First-principles data

HgF₂·H₂O (P2₁/m, No. 11) by an optimally tuned hybrid (PBE-based) → tuned short-range exact-exchange mixing parameter 38.7 %, ⟨r²⟩ − ⟨r⟩² of the Wannier function used for tuning 0.59 Å²
TlAsS3 (Immm) by an optimally tuned hybrid (PBE-based) → tuned short-range exact-exchange mixing parameter 25.8 %, ⟨r²⟩ − ⟨r⟩² of the Wannier function used for tuning 2.63 Å²
K₂HfO₃ (P6₃/mcm, No. 193) by an optimally tuned hybrid (PBE-based) → tuned short-range exact-exchange mixing parameter 27.6 %, ⟨r²⟩ − ⟨r⟩² of the Wannier function used for tuning 1.26 Å²
ordered HgAl₂Sn₀.₅Si₀.₅As₄ (C2, No. 5) by an optimally tuned hybrid (PBE-based) → tuned short-range exact-exchange mixing parameter 26.4 %, ⟨r²⟩ − ⟨r⟩² of the Wannier function used for tuning 3.40 Å²
gallium(III) sulfide (Imm2, No. 44) by an optimally tuned hybrid (PBE-based) → tuned short-range exact-exchange mixing parameter 30.3 %, ⟨r²⟩ − ⟨r⟩² of the Wannier function used for tuning 2.02 Å²
CuPN₂ (I4̄2d, No. 122) by an optimally tuned hybrid (PBE-based) → tuned short-range exact-exchange mixing parameter 27.7 %, ⟨r²⟩ − ⟨r⟩² of the Wannier function used for tuning 2.08 Å²
LiCuTe (F4̄3m, No. 216) by an optimally tuned hybrid (PBE-based) → tuned short-range exact-exchange mixing parameter 26.2 %, ⟨r²⟩ − ⟨r⟩² of the Wannier function used for tuning 3.28 Å²
ordered LiGa₀.₂₅Al₀.₇₅TeSe (P1, No. 1) by an optimally tuned hybrid (PBE-based) → tuned short-range exact-exchange mixing parameter 36.3 %, ⟨r²⟩ − ⟨r⟩² of the Wannier function used for tuning 2.80 Å²
TlGaO₂(OH)₂ (P2₁/m, No. 11) by an optimally tuned hybrid (PBE-based) → tuned short-range exact-exchange mixing parameter 23.2 %, ⟨r²⟩ − ⟨r⟩² of the Wannier function used for tuning 1.17 Å²
AgInGe₂O₆ (C2/c, No. 15) by an optimally tuned hybrid (PBE-based) → tuned short-range exact-exchange mixing parameter 44.8 %, ⟨r²⟩ − ⟨r⟩² of the Wannier function used for tuning 0.68 Å²
KTlLa2Se4 (P2/m) by an optimally tuned hybrid (PBE-based) → tuned short-range exact-exchange mixing parameter 32.3 %, ⟨r²⟩ − ⟨r⟩² of the Wannier function used for tuning 3.84 Å²
CaIn₂As₂ (R3̄m, No. 166) by an optimally tuned hybrid (PBE-based) → tuned short-range exact-exchange mixing parameter 23.1 %, ⟨r²⟩ − ⟨r⟩² of the Wannier function used for tuning 4.08 Å²
Na2ZnH2Te (Pnma) by an optimally tuned hybrid (PBE-based) → tuned short-range exact-exchange mixing parameter 42.4 %, ⟨r²⟩ − ⟨r⟩² of the Wannier function used for tuning 3.00 Å²
CuTh₂Nb₃O₁₂ (C2/c, No. 15) by an optimally tuned hybrid (PBE-based) → tuned short-range exact-exchange mixing parameter 33.1 %, ⟨r²⟩ − ⟨r⟩² of the Wannier function used for tuning 2.28 Å²
CsTeO₃F (P2₁/c, No. 14) by an optimally tuned hybrid (PBE-based) → tuned short-range exact-exchange mixing parameter 28.1 %, ⟨r²⟩ − ⟨r⟩² of the Wannier function used for tuning 0.94 Å²
CdAlSbSe (R3m, No. 160) by an optimally tuned hybrid (PBE-based) → tuned short-range exact-exchange mixing parameter 29.9 %, ⟨r²⟩ − ⟨r⟩² of the Wannier function used for tuning 3.84 Å²
Mg12TeS11 (Pmmm) by an optimally tuned hybrid (PBE-based) → tuned short-range exact-exchange mixing parameter 38.4 %, ⟨r²⟩ − ⟨r⟩² of the Wannier function used for tuning 2.69 Å²
α-gallium germanium telluride by an optimally tuned hybrid (PBE-based) → tuned short-range exact-exchange mixing parameter 25.7 %, ⟨r²⟩ − ⟨r⟩² of the Wannier function used for tuning 2.48 Å²
Hf2ON2 (P1) by an optimally tuned hybrid (PBE-based) → tuned short-range exact-exchange mixing parameter 18.0 %, ⟨r²⟩ − ⟨r⟩² of the Wannier function used for tuning 1.83 Å²
NbW₂S₅Cl (R3m, No. 160) by an optimally tuned hybrid (PBE-based) → tuned short-range exact-exchange mixing parameter 8.1 %, ⟨r²⟩ − ⟨r⟩² of the Wannier function used for tuning 4.11 Å²
TlAgCd₂Se₂S₂ (Fmm2, No. 42) by an optimally tuned hybrid (PBE-based) → tuned short-range exact-exchange mixing parameter 28.6 %, ⟨r²⟩ − ⟨r⟩² of the Wannier function used for tuning 6.66 Å²
CsGaSe₂-mC64 by an optimally tuned hybrid (PBE-based) → tuned short-range exact-exchange mixing parameter 35.7 %, ⟨r²⟩ − ⟨r⟩² of the Wannier function used for tuning 2.44 Å²
Pb₂Ti₃O₈ (C2/m, No. 12) by an optimally tuned hybrid (PBE-based) → tuned short-range exact-exchange mixing parameter 19.1 %, ⟨r²⟩ − ⟨r⟩² of the Wannier function used for tuning 1.49 Å²
Pb₃P₄O₁₃ (P1, No. 1) by an optimally tuned hybrid (PBE-based) → tuned short-range exact-exchange mixing parameter 32.2 %, ⟨r²⟩ − ⟨r⟩² of the Wannier function used for tuning 1.02 Å²